DFT results

BaTiO3 (C2221), substitutional lead on the titanium site (site 1 of 2), sublattice concentration 1/6 by PBEsol0 => theoretical widest gap near the Fermi level 4.402 eV, theoretical gap between filled and empty levels 4.402 eV [experiment: BaTiO3 (P4mm): band gap = 3.3 eV (n-type)]
titanite-type CaGe2O5 (C2/c), substitutional magnesium on the germanium site (6-fold site), sublattice concentration 1/8 by hybrid DFT (HSE06) (remark: doubtful: the cells may differ in a second way, such as a distortion that only some of them made, so their differences needn't come from the stated change) => theoretical widest gap near the Fermi level 2.620 eV
Pb5S2Se3 (C2/m) by DFT (r2SCAN) => theoretical widest gap near the Fermi level 0.653 eV, theoretical gap between filled and empty levels 0.653 eV
Cs2NaGaF6 (R-3m), substitutional rubidium on the cesium site (19-fold site), sublattice concentration 1/8 by hybrid DFT (HSE06) => theoretical widest gap near the Fermi level 8.409 eV, theoretical gap between filled and empty levels 8.409 eV